First-principles data

- MgBe2Se3 (Cc): PBEsol energy of formation -0.90 eV/atom
- Ba2MgAs2 (Cmc2_1): LDA (remark: doubtful: it includes the strain energy of another functional's geometry) energy of formation -1.08 eV/atom
- Ti3Mo2Pt (P4/mmm): optB88-vdW energy of formation -0.45 eV/atom
- HfZr3Sn2N2 (P3m1): PBEsol energy of formation -1.25 eV/atom